crystal	space group	theory	result
Fe2Co12P7	P-6	r2SCAN	computed band gap 0.00 eV
Ru3Ge	P21	r2SCAN	magnetic moment 0.00 μB per atom